Computed values

Within vdW-DF-C09, Ga2Al3 (R-3m) is found to have a calculated band gap of 0.00 eV. Within PBEsol+SOC, ordered K1.5Na0.5FeO4 (P-3m1) is found to have a largest spin moment on one atom of 1.243 μB and a largest orbital moment on one atom, in size of 0.025 μB.